DFT-PBE run on VNiF (vanadium nickel fluoride) (#160), (112̄0) slab, 6.6 Å slab finished: average nearest-neighbor distance ⟨d_NN⟩ = 2.120 Å, separation of the film's two opposite outermost atomic planes = 5.797 Å, shortest interatomic distance = 1.978 Å
DFT-PBE run on Pd (Fm-3m), (111) surface, 6.8 Å film finished: average nearest-neighbor distance ⟨d_NN⟩ = 2.787 Å, separation of the film's two opposite outermost atomic planes = 4.551 Å, shortest interatomic distance = 2.787 Å
DFT-PBEsol run on Ge₃H, sheet, H → Br in the outermost H layer finished: average nearest-neighbor distance ⟨d_NN⟩ = 2.383 Å, thickness between the outermost atoms = 11.93 Å, distance from a substituted site to the nearest host atom in the film = 2.313 Å
DFT-PBEsol run on zinc germanium nitride (#14), (010) slab, 15.9 Å slab finished: average nearest-neighbor distance ⟨d_NN⟩ = 1.873 Å, separation of the film's two opposite outermost atomic planes = 14.47 Å, shortest interatomic distance = 1.745 Å